Simulation summary

| Crystal | Symmetry | Theory | Result |
|---|---|---|---|
| orthorhombic Ag1 Po1 Tl1 | Pnma, no. 62 | r²SCAN+rVV10 | electrons per atom (filled shells, Ag 4d) 9.8; band centre from the valence band top (filled shells, Ag 4d) -4.35 eV; electrons per atom (filled shells, Tl 6s) 1.9; band centre from the valence band top (filled shells, Tl 6s) -5.44 eV; electrons per atom (filled shells, Tl 6p) 1.2; band centre from the valence band top (filled shells, Tl 6p) -3.53 eV |
| MgW2Rh9 | P4/mmm | r2SCAN | electrons per atom (filled shells, W 5d) 4.7; band centre from the Fermi level (filled shells, W 5d) -3.59 eV; electrons per atom (filled shells, Rh 4d) 8.2; band centre from the Fermi level (filled shells, Rh 4d) -3.01 eV |
| CaYPt2 | Pmn21 | r2SCAN | electrons per atom (filled shells, Y 4d) 2.0; band centre from the Fermi level (filled shells, Y 4d) -2.92 eV; electrons per atom (filled shells, Pt 5d) 9.2; band centre from the Fermi level (filled shells, Pt 5d) -3.11 eV |
| tetragonal Mo1 Sb2 V5 | P-4m2, no. 115 | r2SCAN | electrons per atom (filled shells, V 3d) 4.1; band centre from the Fermi level (filled shells, V 3d) -1.74 eV; electrons per atom (filled shells, Mo 4d) 5.6; band centre from the Fermi level (filled shells, Mo 4d) -2.58 eV; electrons per atom (filled shells, Sb 5s) 1.4; band centre from the Fermi level (filled shells, Sb 5s) -11.16 eV |
| tetragonal As2 Cu1 La2 O2 Rh1 | P-4m2, no. 115 | r2SCAN | electrons per atom (filled shells, O 2p) 4.7; band centre from the Fermi level (filled shells, O 2p) -4.07 eV |
| tetragonal Ba2 O2 Sb2 Zn3 | I4/mmm, no. 139 | r2SCAN | electrons per atom (filled shells, Sb 5p) 4.6; band centre from the Fermi level (filled shells, Sb 5p) -2.64 eV; electrons per atom (filled shells, O 2p) 5.3; band centre from the Fermi level (filled shells, O 2p) -3.41 eV |
| tetragonal Br6 Cd1 Pb1 Sn1 | P42nm, no. 102 | r²SCAN+rVV10 | electrons per atom (filled shells, Pb 6s) 2.0; band centre from the valence band top (filled shells, Pb 6s) -6.88 eV; electrons per atom (filled shells, Pb 6p) 1.4; electrons per atom (filled shells, Cd 4d) 10; band centre from the valence band top (filled shells, Cd 4d) -8.02 eV; electrons per atom (filled shells, Sn 5s) 2.0 |
| Al10Si2O19 | Pm | r2SCAN | electrons per atom (filled shells, Al 3p) 0.7; band centre from the valence band top (filled shells, Al 3p) -3.94 eV; electrons per atom (filled shells, Si 3p) 0.9; band centre from the valence band top (filled shells, Si 3p) -5.83 eV; electrons per atom (filled shells, O 2p) 5.2; band centre from the valence band top (filled shells, O 2p) -3.14 eV |